Computed values

compound	system	functional	remark	mean nitrogen–host bond length in the ninth atomic layer [Å]
clean strained Si(001)-(2×1), ε_∥ = +3.0%	neutral N atom on Si's site, 2.51 nm² surface cell	r2SCAN+rVV10	a bare dimer is flat rather than buckled in some state; on this stretched face a flat dimer may be lower	1.86